Q: What does optB86b-vdW on r²SCAN geometries give for vacancy-mediated migration of Ir in Ti2AlN (P63/mmc, hexagonal) (Al-site substitutional–vacancy pair, vacancy also on the Al site) (remark: not checked against measurements; activation energies built on it missed their lab check)?
A: The migration barrier (within the (001) plane) is 0.84 eV and the top of the highest hop in which the guest moves (above the lowest guest-vacancy pair) is 0.84 eV.

Q: What does PBEsol on r²SCAN geometries give for vacancy-mediated migration of Ru in trinickel silicide (Pm-3m, cubic) (Ni-site substitutional–vacancy pair, vacancy also on the Ni site) (remark: not checked against measurements; an upper bound; activation energies built on it missed their lab check)?
A: The migration barrier (in all three dimensions) is 1.25 eV and the top of the highest hop in which the guest moves (above the lowest guest-vacancy pair) is 1.14 eV.

Task: estimate the r²SCAN result for vacancy-mediated migration of Sb in titanium(III) nitride (Fm-3m, cubic) (Ti-site substitutional–vacancy pair, vacancy also on the Ti site) (remark: not checked against measurements; activation energies built on it missed their lab check).
Answer: migration barrier (in all three dimensions) 3.76 eV and top of the highest hop in which the guest moves (above the lowest guest-vacancy pair) 2.68 eV

Task: estimate the r²SCAN result for vacancy-mediated migration of Ca in titanium(IV) carbide (Fm-3m, cubic) (Ti-site substitutional–vacancy pair, vacancy also on the Ti site) (remark: not checked against measurements; an upper bound; a lower path may be missing; activation energies built on it missed their lab check).
Answer: migration barrier (in all three dimensions) 4.62 eV and top of the highest hop in which the guest moves (above the lowest guest-vacancy pair) 4.27 eV

Q: What does HSE give for vacancy-assisted diffusion of substitutional Zr on In sites in zinc-blende indium monophosphide (F-43m, cubic) (path: the lowest for long-range travel, charge -2)?
A: The migration barrier is 1.67 eV.

Task: estimate the r²SCAN result for Pt migration by the vacancy mechanism in AuAl2 (Fm-3m) (starting from Pt on Al's site and a vacancy of Al, whose lowest pair has Pt moved to Au's site) (remark: not checked against measurements; activation energies built on it missed their lab check).
Answer: migration barrier (in all three dimensions) 1.54 eV and top of the highest hop in which the guest moves (above the lowest guest-vacancy pair) 1.54 eV

Task: estimate the RPBE on r²SCAN geometries result for vacancy-mediated migration of Cu in IrAl (Pm-3m, cubic) (Al-site substitutional–vacancy pair, vacancy also on the Al site) (remark: not checked against measurements; an upper bound; activation energies built on it missed their lab check).
Answer: migration barrier (in all three dimensions) 2.18 eV and top of the highest hop in which the guest moves (above the lowest guest-vacancy pair) 2.08 eV

Q: What does r²SCAN give for diffusion of the N self-interstitial along the Σ7 (21-30) twin boundary in WC-type TaN (remark: not checked against measurements)?
A: The migration barrier (along [0001]) is 1.36 eV, the migration barrier (along [4-510]) is 3.71 eV, the migration barrier in the easiest direction minus the bulk's is -1.34 eV and the migration barrier in the easiest direction minus the bulk's, plus the segregation energy is -7.04 eV.